formula & case & method & conduction band minimum below the vacuum level [eV] \\
\hline
In₃Ga₅Se₈ & ultrathin sheet, biaxially strained in plane by +1% & DFT (LDA) & 4.4 \\
gallium(II) telluride & ultrathin sheet, biaxially strained in plane by +1.5% & PBE+D3(BJ) & 3.9 \\